Calculated properties

Within PBE, MoMnN (F222) is found to have an average volume per atom of 11 Å3/atom.
half-Heusler AuMgSn was studied in MACE-MPA-0 (machine-learned potential), where its formation energy from the elements equals -0.4 eV/atom.